With r2SCAN meta-GGA, we obtain for CaOs2O6 (P-31m) a largest atomic moment of 1.22 μB and a magnetisation of 0.00 T.
Calculations on WO3 (P21/c) with HSE06 hybrid DFT yield a calculated least direct gap of 3.18 eV. In the lab, WO3 (monoclinic, P21/c) shows a band gap of 2.8 eV.
With r2SCAN meta-GGA, we obtain for CaVHO2 (I4/mcm) a lowest optical vibration at Γ of -80 cm⁻¹ and a highest vibration at Γ, without the longitudinal shift of 2016 cm⁻¹.
With DD-r²SCANH with spin-orbit coupling, we obtain for CsFHfO$_2$ (Pmma, no. 51) a calculated band gap of 6.49 eV.